Computed values

Task: estimate the r²SCAN+rVV10 result for the reaction Zr-O + HBr → Zr-Br + H-O of one molecule with one Zr-O bond in a-ZrO₂ (product state for one 1.94 Å Zr–O bond chosen for a low-energy transition state, attacked Zr bonded to 6 O, leaving O bonded to 2 Zr with a bond angle of 150°) (remark: a learned potential made the glass; other bonds change too; the molecule falls apart with no barrier; the attacked bond doesn't fully break).
Answer: Bader charge of the attacked Zr 2.66 e, Bader charge of the leaving O -1.33 e, Bader charge of the molecule's Br -0.63 e and Bader charge of the transferred H 0.65 e